Simulation summary

Task: estimate the PBEsol ΔSCF on r2SCAN+rVV10 geometries result for a surface Ga atom (bonded to 3 As, and to O of the adsorbate; 0.6 Å below the adsorbate-free surface's top heavy atom) beside intact adsorbed MoO2Cl2 on bare In0.5Ga0.5As(110) surface (coverage 0.69 per nm²) (remark: its lab check passed, but had no case like this; the alloy is an ordered stand-in; its calibration, in a metal, may not carry over).
Answer: binding energy Eb of the gallium 2p3/2 level with respect to the vacuum level of the surface without adsorbates (calibrated to one measured line) 1121.60 eV

Q: What does HSE06 ΔSCF on r2SCAN+rVV10 geometries give for a surface Ga atom (bonded to 4 O; level with the adsorbate-free surface's top heavy atom; one of 2 alike) beside intact adsorbed acetic acid on β-Ga2O3 (010) surface without adsorbates (coverage 0.73 per nm²) (remark: its lab check passed, but had no case like this; the surface is metastable, as it has a lower form; its calibration, in a metal, may not carry over; at best metastable, as a reacted form is lower; a bond of the surface opens)?
A: The binding energy Eb of the gallium 2p3/2 level with respect to the vacuum level of the surface without adsorbates (calibrated to one measured line) is 1123.22 eV.

Q: What does PBEsol ΔSCF on r2SCAN+rVV10 geometries give for a surface Ga atom (bonded to 3 As, and to Cl of the adsorbate; 0.5 Å below the adsorbate-free surface's top heavy atom) beside intact adsorbed ZrCl4 on bare GaAs(110) surface (coverage 0.74 per nm²) (remark: its lab check passed, but had no case like this; its calibration, in a metal, may not carry over)?
A: The binding energy Eb of the gallium 2p3/2 level with respect to the vacuum level of the surface without adsorbates (calibrated to one measured line) is 1121.84 eV.

Q: What does PBEsol ΔSCF on r2SCAN+rVV10 geometries give for a surface Ga atom (bonded to 4 O; 1.7 Å below the adsorbate-free surface's top heavy atom) beside the adsorbed product of the step O-In(acac)2* + H2O → O-In(OH)(acac)* + Hacac (earlier: In(acac)3 binds at O-H and loses acac as Hacac) on non-crystalline InGaZnO4 carrying 6.9 OH per nm² of surface (coverage 0.86 per nm²) (remark: its lab check passed, but had no case like this; one small patch, and a learned potential made the glass; the surface is metastable, as it has a lower form; its calibration, in a metal, may not carry over; the product may have lower forms)?
A: The binding energy Eb of the gallium 2p3/2 level with respect to the vacuum level of the surface without adsorbates (calibrated to one measured line) is 1121.39 eV.